DFT results

formula  case  functional  remark  formation energy ΔE_f with respect to gaseous SiH₄ and H₂ [eV]  adsorption energy difference from the bare surface (positive if weaker) [eV]
SiH3SiHSiH3 adsorbed on Si-terminated C54-TiSi2(111) precovered with 3.7 N(CH3)2 per nm²  1.36 nm² cell  rev-vdW-DF2  this method missed its lab check on clean surfaces; the surface itself rearranges; the layer rearranges into a higher form than its reference, and a lower one may exist  0.15  0.89